Ga4TeS3H4 (space group P1) by rVV10 (remark: doubtful: the cell and its end members may not have kept one structure) -> alloy formation enthalpy from the P1 parent compounds GaSH and GaTeH 21.34 meV/atom